| Compound | System | Functional | Remark | Average high-frequency dielectric constant ε∞ |
|---|---|---|---|---|
| polar Pca2₁ ZrO2 with cation-site fractions of 12.5% Ga and 12.5% Ta | stress-free, one quasi-random Zr24Ga4Ta4O64 cell | PBEsol | not checked against measurements | 5.50 |
| Nd-doped monoclinic HfO2 (P21/c) with Nd on 12.5% of cation sites and charge-compensating vacancies on 3.12% of O sites | stress-free, one quasi-random Hf28Nd4O62 cell | PBEsol | not checked against measurements | 4.87 |
| P42/nmc tetragonal HfO2 containing 6.25% silicon on the metal sites | clamped to the polar phase's (001) plane at +2% biaxial strain, in its own lowest orientation, one quasi-random Hf30Si2O64 cell | r2SCAN+rVV10 | not checked against measurements; the tetragonal cell is distorted, and is tetragonal only on average | 4.54 |
| tetragonal (P42/nmc) HfO2 with Y on 12.5% of the cation sites and compensating vacancies on 3.12% of the O sites, with the dopants clustered on neighbouring sites | stress-free, Hf28Y4O62 cell | LDA | not checked against measurements; the cell is held, and may deform if free | 5.08 |
| In-doped polar orthorhombic ZrO2 (Pca2₁) with In on 12.5% of cation sites and charge-compensating vacancies on 3.12% of O sites | stress-free, one quasi-random Zr28In4O62 cell | LDA | not checked against measurements | 5.37 |
| monoclinic (P21/c) HfO2 with Ti on 9.38% of the cation sites | stress-free, one quasi-random Hf29Ti3O64 cell | r2SCAN+rVV10 | not checked against measurements | 4.77 |
| La-doped polar orthorhombic ZrO2 (Pca2₁) with La on 12.5% of cation sites and charge-compensating vacancies on 3.12% of O sites | stress-free, one quasi-random Zr28La4O62 cell | PBEsol | not checked against measurements; the polar phase is strongly distorted | 5.39 |
| P42/nmc tetragonal HfO2 containing 12.5% silicon on the metal sites | stress-free, one quasi-random Hf28Si4O64 cell | HSE06 | not checked against measurements; the tetragonal cell is distorted, and is tetragonal only on average; the cell is held, and may deform if free | 4.23 |
| P42/nmc tetragonal ZrO2 containing 6.25% silicon on the metal sites | clamped to the polar phase's (001) plane at -2% biaxial strain, in its own lowest orientation, one quasi-random Zr30Si2O64 cell | LDA | not checked against measurements | 5.45 |
| W-doped polar orthorhombic (Pca2_1) HfO2 with W on 12.5% of the cation sites and compensating vacancies on 6.25% of the cation sites | stress-free, one quasi-random Hf26W4O64 cell | PBEsol | not checked against measurements | 5.25 |
| ZrO2 in the tetragonal P42/nmc structure with La replacing 6.25% of the cations, charge-balanced by vacancies on 1.56% of the O sites | clamped to the polar phase's (001) plane at -1% biaxial strain, in its own lowest orientation, one quasi-random Zr30La2O63 cell | LDA | not checked against measurements | 5.52 |
| tetragonal (P42/nmc) HfO2 with Nb on 6.25% of the cation sites and N on 3.12% of the anion sites | stress-free, one quasi-random Hf30Nb2O62N2 cell | PBEsol | not checked against measurements; the tetragonal cell is distorted, and is tetragonal only on average; the cell is held, and may deform if free | 5.33 |